* trigonal ordered Ga$_{0.5}$Al$_{0.5}$As [P3m1]: HLE17 calculated E$_{g}$ (direct) 1.101 eV
* monoclinic TiNi$_{5}$ [C2/m]: r2SCAN crystallographic density D$_{x}$ 8.498 g/cm³, average nearest-neighbor distance 2.471 angstrom, lattice parameter a 7.941 angstrom, unit cell dimension b 3.536 angstrom, length of lattice vector c 5.014 angstrom, conventional-cell β 108.6 deg
* tetragonal Ba$_{2}$Cu$_{4}$Sn$_{3}$Bi [P$\bar{4}$m2]: PBEsol average volume per atom 23.2 Å^3/atom
* B20 CrGe [P213], -0.75% uniaxial strain along [111]: PBEsol lattice parameter a 4.695 angstrom, crystallographic density D$_{x}$ 8.000 g/cm³, average nearest-neighbor distance 2.377 angstrom, minimum first-shell coordination distance d$_{min}$ of Cr 2.366 angstrom, distance from Cr to its farthest first-shell neighbor 2.901 angstrom, average transverse strain 0.196 % [observed: unstrained CrGe (FeSi type (B20), P213): a = 4.789 Å]
* monoclinic CaSbO$_{3}$ [C2/m], with the lattice vectors of BaSbO$_{3}$: HSE06 calculated VBM–CBM gap 2.06 eV
* tetragonal LaNiPtSn$_{2}$ [P4/nmm]: r2SCAN+rVV10 (remark: doubtful: it includes the strain energy of another functional's geometry) formation energy -0.80 eV/atom
* trigonal ordered Sn$_{0.4375}$Ge$_{0.4375}$Si$_{0.125}$ [P3m1], under biaxial strain of -1% in the (10$\bar{1}$0) plane: PBEsol average volume per atom 27.0 Å^3/atom
* cubic perovskite BaNbO3 [Pm-3m], -0.5% biaxial strain in the (111) plane: r2SCAN density of states N(E) averaged over approximately E$_{F}$ ± 0.2 eV 0.251 states/eV per atom, total energy per atom referenced to zero strain 0.765 meV atom⁻¹, average in-plane normal stress (+ tensile, − compressive) -1.572 GPa